{"compound": "calcium phosphide", "space_group": "C2/m, #12", "system": "positive charge carriers (holes)", "method": "r2SCAN with spin–orbit coupling", "S at carrier concentration 1e+18 cm⁻³ and T = 900 K [μV/K]": 760, "S at carrier concentration 1e+19 cm⁻³ and T = 900 K [μV/K]": 562, "S at carrier concentration 1e+20 cm⁻³ and T = 900 K [μV/K]": 364, "S at carrier concentration 1e+21 cm⁻³ and T = 900 K [μV/K]": 178}
{"compound": "cubic magnesium peroxide", "system": "negative charge carriers (e⁻)", "method": "r2SCAN with spin–orbit coupling", "maximum power factor divided by relaxation time at 300 K [×10¹⁰ W/(m K² s)]": 53, "maximum power factor divided by relaxation time at 600 K [×10¹⁰ W/(m K² s)]": 67, "maximum power factor divided by relaxation time at 900 K [×10¹⁰ W/(m K² s)]": 71}